First-principles data

1. SiC (space group F4̄3m, #216), (111) equi-biaxial tensile straining with free Poisson relaxation perpendicular to the plane: r²SCAN d(Si–C) of the most stretched bond at biaxial strain ε = 22% 2.247 Å, d(Si–C) of the most stretched bond at biaxial strain ε = 24% 2.282 Å, d(Si–C) of the most stretched bond at biaxial strain ε = 26% 2.316 Å